With GGA-PBE, we obtain for SrY2SnO6 (R32, rhombohedral) (lattice parameters set to SrBi2SnO6 values) a theoretical band gap of 1.35 eV. Calculations on InS (I4/mcm) (-2.25% uniaxial strain along [110]) with WC yield a theoretical band gap of 0.00 eV. In experiments on unstrained InS (orthorhombic, Pnnm), the band gap is 2.07 eV (4.2 K). Calculations on zinc-blende SiGe (F-43m) with HSE yield a theoretical band gap of 1.19 eV. In experiments on Si0.5Ge0.5 (alloy, amorphous), the optical gap is 1.45 eV (film, hydrogenated a-Si,Ge:H, about 50 at.% Ge, glow discharge, Tauc plot). Calculations on gamma-indium monoselenide (R3m, rhombohedral) with HSE06@PBE yield a theoretical band gap of 1.00 eV. When InSe (R3m) is measured, the band gap is 1.29 eV (γ). With GGA-PBE, we obtain for TaNb2MoCo8 (R3m, rhombohedral) (+2% (0001) biaxial strain) a theoretical band gap of 0.00 eV. With HSEsol, we obtain for Ba3SrTa2O9 (P-3m1) (+1.6% biaxial strain in the (11-20) plane) a theoretical band gap of 4.91 eV. With LAK, we obtain for divanadium hydride (V2H) (I41/amd, tetragonal) a theoretical band gap of 0.00 eV. In experiments on VH0.5 (alloy), the band gap is 0 eV (a metal, no gap). With HSE06@PBE, we obtain for strontium stannate (SrSnO3) (Imma, orthorhombic) (under biaxial strain of +1.5% in the (001) plane, other dimensions fixed) a theoretical band gap of 2.70 eV. Experimentally, unstrained SrSnO3 (Pnma) has a band gap of 4.16 eV. With GGA-PBEsol, we obtain for MgZnSiO4 (Imma, orthorhombic) (-0.8% (001) biaxial strain) a theoretical band gap of 2.77 eV. With GLLB-SC, we obtain for silicon carbide (SiC) (Amm2, orthorhombic) (+3% (001) biaxial strain) a theoretical band gap of 0.75 eV. When unstrained SiC (4H, P63mc) is measured, the band gap is 3.3 eV. Calculations on Zr5TiN6 (Pmmm, orthorhombic) with optB88-vdW yield a theoretical band gap of 0.00 eV. Calculations on LiSbSe2 (Cm, monoclinic) (under biaxial strain of +3% in the (001) plane, other dimensions fixed) with B3LYP (remark: doubtful: the step to a band edge, which was taken from another method's bands, may not hold here) yield a theoretical band gap of 0.88 eV. With LDA+SOC, we obtain for GaAl3P2As2 (Pm, monoclinic) (+2% (001) biaxial strain) a theoretical band gap of 1.16 eV. With AM05, we obtain for VNbO4 (P21, monoclinic) (nonmagnetic calculation) a theoretical band gap of 0.00 eV. Calculations on SnV2CGe2 (I-4m2, tetragonal) with r²SCAN+rVV10 yield a theoretical band gap of 0.00 eV. With GGA-PBEsol, we obtain for MgZnW2O8 (P2, monoclinic) a theoretical band gap of 3.08 eV.